Computed values

At the harmonic transition-state theory on optB88-vdW//rev-vdW-DF2 level, the reaction Ir(EtCp)(cod)* → Ir(cyclo[C(CH2CH2)CHCHCHCH])(cod)* + H* on Ir(100) (cod: 1,5-cyclooctadiene) (remark: the same calculation in rev-vdW-DF2 missed its lab check on barriers) shows a 200 °C forward rate constant, log10(k/s⁻¹) of 6.9, a 300 °C forward rate constant, log10(k/s⁻¹) of 7.9, a 400 °C forward rate constant, log10(k/s⁻¹) of 8.7 and a log10 of the reaction probability per gas-surface collision at 300 °C of 0.0.